compound	space group	functional	result
PrBr2Cl	P21/m	r²SCAN+rVV10	electron mass (along b) 1.1 m_e; electron mass (at 10° from a) 1.1 m_e; electron mass (at 10° from the normal to the ab plane) 2.0 m_e
Ga₂TeS₂	No. 9	DFT-r2SCAN	electron mass (at 3° from the normal to the ab plane) 0.17 m_e; electron mass (at 3° from a) 0.30 m_e; electron mass (along b) 0.32 m_e